First-principles data

mBEEF run on As₈Se₃ [#166] finished: D(E) averaged from about 0.4 eV below to about 0.4 eV above E_F = 0.100 states/eV per atom
DFT-PBEsol run on BaCaN₄ [#5], Caᵢ⁰ defect, 24-site supercell finished: D(E) averaged from about 0.4 eV below to about 0.4 eV above E_F = 0.511 states/eV per atom
DFT (r2SCAN) run on Ba2Au [I41/amd], Ni substituting for Au, 1 in 8 finished: substitutional energy = 1.97 eV
r2SCAN+SOC run on BaCu₂P₂ [#129], V_Ba⁰ defect, 30-site supercell finished: D(E) averaged from about 0.4 eV below to about 0.4 eV above E_F = 0.415 states/eV per atom
HISS run on Sc2InN, (10-10) film, about 14 Å thick (on the ordered crystal's own axes), with Tl for the outermost In finished: calculated E_gap = 0.00 eV
DFT-PBEsol run on HfZrGa2 [I41md], (110) surface, 5.4 Å film finished: vacuum work function = 4.78 eV
SevenNet-l3i5 (machine-learned potential) run on Zr₃O₂(101̄1) [#167], film 11.5 angstroms in thickness finished: E_surf = 0.66 J m⁻²
DFT (r2SCAN) run on Pt₇Ag₅ [#10], Pd_Ag defect (next to 5 Ag and 7 Pt), 1 out of 10 finished: D(E) averaged from about 0.4 eV below to about 0.4 eV above E_F = 0.821 states/eV per atom
MGGAC run on SrPtGa(112̄0) [#187], film 8.6 angstroms in thickness (remark: doubtful) finished: D(E) averaged from about 0.2 eV below to about 0.2 eV above E_F = 0.507 states/eV per atom
DFT-PBEsol run on SnGeO₄ [#65], S_O defect (next to 2 Ge and 1 Sn), 1 out of 16 finished: substitutional energy = 3.71 eV
DFT (r2SCAN) run on VCrFe₂ [#216], Mo_Cr defect, 1 out of 8 (remark: doubtful) finished: D(E) averaged from about 0.4 eV below to about 0.4 eV above E_F = 0.904 states/eV per atom, electron spin polarization in an energy window around E_F = 44.71 %, total magnetic moment per cell = 27.73 μ_B, maximum local spin moment = 2.218 μ_B
r2SCAN+D3(BJ) run on HfSn₂S₆ [#164] finished: a-axis length = 3.646 Å, c = 17.77 Å